[r2SCAN0] In₂ZrBr₂I₄ (C2/m, monoclinic): calculated band-gap energy = 3.33 eV
[DD-RSH-CAM] C3H5NSe2 (P-1): calculated band-gap energy = 4.99 eV
[DFT-LDA] TiCu2Al (Fm-3m), -1.2% biaxial strain in the (111) plane: calculated band-gap energy = 0.00 eV
[HSE06 hybrid DFT] HgAsP (C2, monoclinic): calculated band-gap energy = 0.00 eV
[HLE17] silver zinc gallium sulfide AgZnGaS₃ (Cm, monoclinic), (001) biaxial strain, ε = -2%: calculated band-gap energy = 1.69 eV
[r2SCAN meta-GGA] Ga₃In₄As₄Sb₃ (R3m, rhombohedral) (remark: doubtful: the gap is so narrow that the bands may be crossed or inverted): calculated band-gap energy = 0.09 eV
[WC] Sc₂SiSe (R3̄m, rhombohedral): calculated band-gap energy = 0.00 eV
[DFT-LDA] In2Te3 (I41md): calculated band-gap energy = 1.09 eV [expt.: In2Te3 (high-temperature, sphalerite, F-43m): band gap 1.04 eV (298 K)]